Computed values

| Compound | Symmetry | System | Method | Remark | Result |
|---|---|---|---|---|---|
| TiN(111), with a full layer of O in the places of the next N, and H on one O in three | - | trimethoxy(propyl)silane adsorbed, 0.93 nm² cell, gas at 10 Pa | transition-state theory on r2SCAN+rVV10 | not checked against measurements; includes a surface proton's move | log10 of the equilibrium fractional coverage by the intact molecule at 250 °C, ignoring reactions -3.9 |
| the third transition state in the aqueous cleavage of the Ti-N bond of Ti(NH2)3-NHTi(NH2)3 (a cluster model of a nitrogen-rich nitride of Ti) by H2O2 (keeping its O-O bond) | - | 3 further explicit waters, etchant at 1 mol/L, a path on which the metal first binds the new group; at this point: Ti-N breaks | ωB97M-V/SMD//B3LYP-D4 | - | Wiberg index of the scissile Ti–N bond to the leaving group 0.15; intrinsic atomic orbital partial charge on the central titanium atom 1.32 e; q$_{IAO}$(leaving N) -0.93 e |
| dissociation step acacH(ad) → acac(ad) + H(ad) on the Cu(111) facet | - | Hacac: acetylacetone (enol), acac: acetylacetonate | RPBE//rev-vdW-DF2 | the reactant is unbound in this method, so this means little | E$_{a}$ from the adsorbed reactant 1.43 eV |
| free-standing wz-AlN(0001) (bulk space group P6_3mc, thickness of 6 cation layers) | - | 2×2 cell, with 3 × (OH⁻ added on the positive face and H⁺ added on the negative face) per 33 Å² cell | r2SCAN+rVV10 | not checked against measurements | surface energy per unit area (mean of both faces, relative to the crystal and free H2O at 0 K) -0.04 J m-2; energy above the bulk hexagonal wurtzite phase (P63mc) plus free H$_{2}$O at 0 K -7.5 meV per cation; adsorption energy ΔE$_{ads}$ of H$_{2}$O on the bare slab, normalized per pair of surface charges added (negative if stabilizing) -5.610 eV |
| gas-phase dissociation ZnEt(NiPr2) → ZnEt + NiPr2 | - | - | PBE0-D3(BJ)//ωB97X-D3(BJ) | not checked against measurements | bond strength (BDE, 0 K) 2.90 eV |
| CH$_{3}$NCH$_{2}$ adsorbed on an aluminum-terminated γ-TiAl(110) slab | - | - | detailed balance with unit sticking on r2SCAN+rVV10//rev-vdW-DF2 | the same calculation in rev-vdW-DF2 missed its lab check on binding energies; the slab's lower magnetic state isn't used | log10(k$_{des}$/s⁻¹) at 200 °C 1.0; log10(k$_{des}$/s⁻¹) at 300 °C 3.9; log10(k$_{des}$/s⁻¹) at 400 °C 6.0 |
| adsorbed Co(CH$_{3}$C(O)CHC(CH$_{2}$)O) fragment on the mixed Co–Si-terminated (100) facet of CoSi | - | - | RPBE//rev-vdW-DF2 | the same calculation in rev-vdW-DF2 missed its lab check | E$_{f}$ (vs. Co(s), CH$_{4}$(g), H$_{2}$O(g), H$_{2}$(g)) 6.72 eV |
| CH$_{3}$C* ⟶ CH$_{2}$C* + H* at the Ni-terminated (100) facet of δ-phase Ni$_{2}$Si (lattice constants b < a < c) | - | - | harmonic transition-state theory on r2SCAN+rVV10//rev-vdW-DF2 | the same calculation in rev-vdW-DF2 missed its lab check on barriers | log10(k$_{f}$/s⁻¹) at 200 °C 9.1; log10(k$_{f}$/s⁻¹) at 300 °C 9.8; log10(k$_{f}$/s⁻¹) at 400 °C 10.3; lg(k$_{rev}$/s⁻¹) at 300 °C, site-normalised, unit coverages 9.4 |
| Ru(0001) slab with an ordered (2×2) overlayer of O adatoms in threefold hcp positions (¼ monolayer) | - | Ga atom (bonded to 3 C, and to O of the surface) of intact adsorbed GaEt3, coverage 0.99 per nm² | r2SCAN+rVV10 | at best metastable, as a reacted form is lower | d_Ga-C 2.00 Å; Ga–O bond length to the surface 2.06 Å; perpendicular height above the outermost heavy atom of the adsorbate-free substrate 2.1 Å |
| gaseous B(OEt)3 | - | name: triethoxyborane (TEB) | ωB97M-V without VV10//ωB97X-D3(BJ) | - | permanent dipole moment (PDM) 0.32 D |
| a-InGaZnO$_{4}$ surface, OH coverage 6.9 nm⁻² | - | reaction O-H* + O-ZnEt* → (O)2Zn* + C2H6 (later ligand exchange; following O-H* + ZnEt2 → O-ZnEt* + C2H6; the grafted Zn is bonded to two O of the surface), 1.16 nm² cell | r2SCAN+rVV10 | one patch of a glass that a learned potential made | Bader charge of the reacting O atom at the transition state -1.27 e; Bader charge of the reacting H atom at the transition state 0.40 e; Bader charge of the reacting Zn atom at the transition state 1.24 e; Bader charge of the reacting C atom at the transition state -0.36 e |
| aqueous complexation of [Ru(H$_{2}$O)$_{6}$]²⁺ by C$_{2}$H$_{7}$NO yielding [Ru(C$_{2}$H$_{7}$NO)(H$_{2}$O)$_{4}$]²⁺ + 2 H$_{2}$O | - | ligand, in any protonation state: ethanolamine | ωB97M-V/SMD//B3LYP-D4 with 12 explicit outer waters | this method missed its lab check; the method's mean absolute error on like measurements is 1.8 log units; a structure keeps a stray imaginary mode | log stability constant (log₁₀ K) at 25 °C 10.1; Δ$_{r}$G° at 25 °C -57.9 kJ mol⁻¹ |
| dissociation of an isolated PbOCl$_{2}$ molecule into PbOCl and Cl⁻ upon capture of a free electron | - | - | ωB97M-V//ωB97X-D3(BJ) | not checked against measurements | thermochemical threshold E$_{th}$(0 K) -2.03 eV |
| the aqueous cleavage of the Si-Ge bond of Si(GeH3)F2-GeH3 (a cluster model of SiGe) by water | - | 3 further explicit waters, in pure water, associative path | ωB97M-V/SMD//B3LYP-D4 | this method missed its lab check; ωB97M-V's barriers for Ge and SiGe are far above those from measured etch rates | ΔE‡_elec(gas) contribution to ΔG‡ (25 °C) 93.7 kJ mol⁻¹; continuum solvation contribution to the Gibbs energy of activation at 25 °C -76.7 kJ mol⁻¹; zero-point component ΔE$_{ZPE}$ of the Gibbs activation energy at 25 °C 1.3 kJ mol⁻¹; thermal enthalpy part of the Gibbs energy barrier at 25 °C -0.5 kJ mol⁻¹; −TΔ‡S (25 °C) 44.2 kJ mol⁻¹ |
| Cl⁻ loss from gaseous ZnCl$_{2}$(thf) upon electron attachment to leave ZnCl(thf) | - | thf: tetrahydrofuran | B2GP-PLYP-D3(BJ)//ωB97X-D3(BJ) | not checked against measurements | thermochemical threshold E$_{th}$(0 K) 1.09 eV |
| Cl-covered cubic TaN(100) at a coverage of 2.6 Cl atoms/nm², starting from the clean surface | - | removal of one surface atom as TaCl(g), 0.77 nm² cell | RPBE//r2SCAN+rVV10 | not checked against measurements; an upper bound; the starting surface has a lower form | removal energy of the most easily removed site found, with surface species providing any ligands 7.09 eV |
| ZrCl$_{4}$ on Si$_{0.5}$Ge$_{0.5}$(100) with Si–OH and Ge–H on every dimer, arranged on alternate sides of the row | - | coverage 0.82 per nm², intact | ωB97M-V//r2SCAN+rVV10 | not checked against measurements; one random arrangement of the alloy | adsorption energy (negative if bound) -1.35 eV |
| 3C-SiC (F-43m) with Ga on 0.926% of the Si sites (4.5×10²⁰ cm⁻³) | - | periodic array of neutral dopants, at the undoped r2SCAN lattice, no spin-orbit coupling | LAK on r2SCAN geometries | not checked against measurements | energy shift upon doping of the lowest component of the split valence band maximum -0.206 eV; spectral weight of the lowest sublevel of the split valence band edge 17 %; doping-induced shift of the second-lowest VBM-derived level 0.078 eV; spectral weight of the second-lowest sublevel of the split valence band edge 82 % |
| monoclinic hafnium oxide | - | Rh atom occupying a Hf lattice site, net spin 0 μB at charge -3 and 1 μB at charge -4, in a metastable form at charge -3 | HISS | one charge is never the lowest (negative U) | offset ΔQ of the potential energy curve minima for charge states -3 and -4 3.69 amu^½ Å; largest atom displacement on changing charge state, -3/-4 0.48 Å |
| amorphous Al$_{2}$O$_{3}$ with 7.2×10¹⁴ OH/cm² | - | reaction O-[C4H12NSi]* + AlMe3 → O-AlMe2* + [C4H12NSi]Me (AlMe3 = trimethylaluminium) at a full inhibitor layer of bis(dimethylamino)dimethylsilane (bound by SiMe2(NMe2)2 + H* → SiC4H12N* + C2H7N; 1.8 per nm²), less one molecule per cell,, 1.11 nm² cell, gas at 10 Pa | transition-state theory on optB88-vdW//r2SCAN+rVV10 | not checked against measurements; from a constrained structure, not a true saddle; one patch of a glass that a learned potential made; other bonds change too; the slab has a lower form; with estimated vibrations | log10 of the rate constant from the adsorbed state in s⁻¹ at 250 °C 0.0 |
| amorphous SiO$_{2}$ with 4.1×10¹⁴ OH/cm² | - | HfCl4 adsorbed on a full inhibitor layer of butyltrihydroxysilane (bound by Si(nBu)(OH)3 + H* → SiC4H11O2* + H2O; 2.8 per nm²), 1.45 nm² cell | HSE06-D3(BJ)//r2SCAN+rVV10 | not checked against measurements; one patch of a glass that a learned potential made; the slab has a lower form | molecular adsorption energy, E(surface + molecule) − E(surface) − E(molecule) -1.61 eV |
| Si$_{32}$P$_{4}$O$_{74}$ supercell representing PSG with Si/P = 8 | - | reaction Si-O + HBr → Si-Br + H-O of one molecule with one Si-O bond, at one 1.63 Å bond picked for a low transition state, with the attacked Si bonded to 4 O, and the leaving O to 2 Si at an angle of 126° to the bond, before the molecule comes | r2SCAN+rVV10 | the glass is a bond-switching model | attacked-Si Bader charge 3.27 e; Bader charge of the leaving oxygen -1.62 e |
| H/Si(110) (1 H on each first-layer Si) | - | reaction Si-H* + MoO2Cl2 → Si-Cl* + MoHO2Cl, 1.25 nm² cell | r2SCAN+rVV10 | - | r(Si–Cl) for the bond formed, product structure 2.09 Å |
| 4H-silicon carbide | P6$_{3}$mc | vanadium atom occupying a Si lattice site, 4H polytype, quasi-cubic (k) Si site, charge +1, no free-carrier scattering, 1e20 defects/cm³, averaged over directions | r2SCAN + T-matrix and Boltzmann transport | this method missed its lab check on dopants that give free carriers | κ$_{lat}$ at 300 K with the defects modeled as pure mass disorder 307 W m⁻¹ K⁻¹ |
| surface reaction SiH$_{4}$(ads) + I(ads) → SiH$_{3}$(ads) + HI(ads) on Mo(110) | - | - | optB88-vdW//rev-vdW-DF2 | not checked against measurements | energy of reaction with all species adsorbed separately 2.07 eV |
| Hf in place of one Mo atom 1.1 Å below the Si-terminated tetragonal MoSi2(112) surface | - | - | rev-vdW-DF2 | - | perpendicular height of hafnium measured from the outermost atoms of the clean surface -0.86 Å; shift of Hf from its lattice site 0.29 Å; shortest Hf–Si distance 2.64 Å; Bader charge on Hf 1.20 e; greatest distance moved by a host atom 0.26 Å |
| a free-standing (100) film of 8 cation layers cut from tetragonal (P42/nmc) Hf0.5Zr0.5O2 | - | indexed on a 3.6 × 3.6 × 5.2 Å cell, Hf and Zr in alternate planes, at +3% biaxial strain, bare | one-shot HSE06 on r2SCAN+rVV10 orbitals and geometries | not checked against measurements | bulk energy change from the unstrained monoclinic (P21/c) phase to the parent crystal at the slab's strain 157.7 meV per cation |
| alpha-Si3N4 | P31c | Ir on Si's site, on the 6c site with 4 N neighbours at a mean 1.74 Å | DD-RSH-CAM | - | shortest Ir–N bond length, q = -4 2.02 Å; off-center distance of the Ir dopant, charge state -4 0.71 Å; shortest Ir–N bond length, q = -5 2.00 Å; off-center distance of the Ir dopant, charge state -5 0.89 Å |
| shorted FeCAP made of (001)-oriented Pca21 Hf$_{0.5}$Zr$_{0.5}$O$_{2}$ and Mo(110) electrodes | - | 8 cation planes thick, ordered alloy, bcc Mo strained to fit the film, abrupt single-domain model, polarization counted from cubic fluorite, with 1/2 F added for each outermost cation at its top interface, polarized away from the top interface, at the interface that the polarization points away from | r2SCAN+rVV10 | not checked against measurements | maximum O–cation rumpling at the film's termination (positive for O outward) 1.78 Å |
| W(110) with a 1 ML pseudomorphic Nb cap | - | - | PBEsol | the added element's arrangement is assumed | work function φ 4.60 eV |
| ring fragment cyclo[C(CHC)CCHCHCH] adsorbed on the Al-terminated RuAl(100) facet | - | - | optB88-vdW//rev-vdW-DF2 | the same calculation in rev-vdW-DF2 missed its lab check | formation energy referenced to gas-phase CH$_{4}$ and H$_{2}$ 8.68 eV |
| scission of surface-bound Ir(C2H5)Cl2 into surface-bound IrCl2 and C2H5 on Ir(111) | - | - | optB88-vdW//rev-vdW-DF2 | this method puts whole depositions too far uphill; a bond is so stretched that an adsorbate may be little more than its pieces | energy of reaction with all species adsorbed separately -0.23 eV |